First-principles data

Within r²SCAN+rVV10, YAg3Te3 [R-3, no. 148] is found to have an E(VB) − E(VB−1) of 0.00 eV. Within DFT (r2SCAN), BiSc3(BO3)4 [R32, no. 155] is found to have an E(VB) − E(VB−1) of 0.37 eV. C13H14OS [P-1] was studied in r²SCAN+rVV10, where its E(VB) − E(VB−1) equals 0.00 eV. Within DFT (r2SCAN), RbNa2SbO4 [I-42m] is found to have an E(VB) − E(VB−1) of 0.00 eV. Na4ZnP2 [R-3m] was studied in r²SCAN+rVV10, where its E(VB) − E(VB−1) equals 0.00 eV. Within r²SCAN+rVV10, SnN2F2 [Cm, no. 8] is found to have an E(VB) − E(VB−1) of 2.84 eV. Within r²SCAN+rVV10, C15H17NO [P21] is found to have an E(VB) − E(VB−1) of 0.02 eV. CsAgTe2 [C2/m, no. 12] was studied in r²SCAN+rVV10, where its E(VB) − E(VB−1) equals 0.12 eV. TlAlPo2 [I4/mcm] was studied in r²SCAN+rVV10, where its E(VB) − E(VB−1) equals 0.16 eV. Na4PbSi2Te6 [C2, no. 5] was studied in r²SCAN+rVV10, where its E(VB) − E(VB−1) equals 0.37 eV. Within r²SCAN+rVV10, Tl3NbSe3S [R3m, no. 160] is found to have an E(VB) − E(VB−1) of 0.35 eV. Within r²SCAN+rVV10, RbTlAu2Se2 [Amm2, no. 38] is found to have an E(VB) − E(VB−1) of 1.06 eV. Within r²SCAN+rVV10, C24H12F8I2N6O2 [P-1, no. 2] is found to have an E(VB) − E(VB−1) of 0.00 eV. Ca2ZnO2Br2 [I4/mmm, no. 139] was studied in r²SCAN+rVV10, where its E(VB) − E(VB−1) equals 2.00 eV. Rb4CuAgAs2 [C2/m, no. 12] was studied in r²SCAN+rVV10, where its E(VB) − E(VB−1) equals 0.29 eV. Within r²SCAN+rVV10, Sr2InAlTe5 [Cmc21] is found to have an E(VB) − E(VB−1) of 0.00 eV. Within DFT (r2SCAN), K3NaRe2O9 [P63/mmc, no. 194] is found to have an E(VB) − E(VB−1) of 0.00 eV. Cd2Si(P2O7)2 [C2/c, no. 15] was studied in DFT (r2SCAN), where its E(VB) − E(VB−1) equals 0.00 eV. YScV2O8 [I-4m2, no. 119] was studied in DFT (r2SCAN), where its E(VB) − E(VB−1) equals 0.11 eV. Within r²SCAN+rVV10, La2ThSe5 [Pnma, no. 62] is found to have an E(VB) − E(VB−1) of 0.04 eV. Cs2TlYBr6 [P21/c, no. 14] was studied in r²SCAN+rVV10, where its E(VB) − E(VB−1) equals 0.00 eV. Ag5VS4Cl2 [Amm2, no. 38] was studied in DFT (r2SCAN), where its E(VB) − E(VB−1) equals 0.07 eV. Within r²SCAN+rVV10, Rb6GeCl8 [R-3, no. 148] is found to have an E(VB) − E(VB−1) of 0.91 eV. Within DFT (r2SCAN), ilmenite-type silver antimonate is found to have an E(VB) − E(VB−1) of 0.00 eV.